Calculated properties

Si(001)-(2×1) slab with the remaining surface sites passivated by hydrogen, band of the rock of SiH2 bonded to Cl and Ge (one mode per cell) at the reacting site after the step SiH2Cl2(g) → SiH2Cl* + Cl* (at neighbouring atoms of two dimers in one row (bare Ge and bare Ge)), 2.4 nm² cell; GGA-PBEsol (remark: the product may have lower forms); harmonic vibrational frequency 444 cm⁻¹